{"formula": "Rb2PbSnCl6", "sg": "P21/c", "xc": "r²SCAN+rVV10", "mean atoms-in-molecules (AIM) basin volume for Rb [Å³]": 28.6, "mean atoms-in-molecules (AIM) basin volume for Pb [Å³]": 23.8, "mean atoms-in-molecules (AIM) basin volume for Sn [Å³]": 21.7, "mean atoms-in-molecules (AIM) basin volume for Cl [Å³]": 35.4}
{"formula": "MgScAlO4", "sg": "No. 160", "xc": "r²SCAN", "mean Bader effective charge Q_B of Mg [e]": 1.74, "mean Bader effective charge Q_B of Sc [e]": 2.12, "mean Bader effective charge Q_B of Al [e]": 2.58, "mean Bader effective charge Q_B of O [e]": -1.61}
{"formula": "FrRb3I4", "sg": "No. 65", "xc": "r²SCAN+rVV10", "average electron effective mass [m_e]": 0.34}
{"formula": "Ta4Nb4W", "sg": "No. 139", "xc": "r²SCAN", "D(E_F) [per eV per atom]": 1.13}
{"formula": "Y3Pd2Sn3", "sg": "No. 189", "case": "recoil-free γ-ray resonance absorption by tin-119", "xc": "r²SCAN", "δ(Sn) relative to CaSnO3 or SnO2 [mm/s]": 1.99, "Sn quadrupole splitting [mm/s]": 0.95, "electric field gradient V_zz at Sn [×10²¹ V/m²]": -11.3, "Sn quadrupolar asymmetry parameter η_Q": 0.31}
{"formula": "Ca2AgSb", "sg": "No. 123", "xc": "r²SCAN+rVV10", "ρλ along the worst axis [×10⁻¹⁶ Ω m²]": 43.4}
{"formula": "La3Mg2Au3Sn", "sg": "No. 38", "xc": "r²SCAN", "single-crystal elastic constant C11 [GPa]": 106, "single-crystal elastic constant C12 [GPa]": 59.1, "single-crystal elastic constant C13 [GPa]": 51.8, "single-crystal elastic constant C22 [GPa]": 94.4, "single-crystal elastic constant C23 [GPa]": 45.5, "single-crystal elastic constant C33 [GPa]": 96.0}
{"formula": "La2NiSn3", "sg": "No. 8", "xc": "r²SCAN", "remark": "metallic, and in good metals electrons carry most of the heat", "Pugh's ductility index (B/G)": 2.13, "longitudinal acoustic velocity [km s⁻¹]": 3.83, "shear sound velocity [km s⁻¹]": 2.06, "average speed of sound [km s⁻¹]": 2.30, "Debye temperature (Θ_D) [K]": 231, "minimum lattice contribution to the thermal conductivity [W/m-K]": 0.51}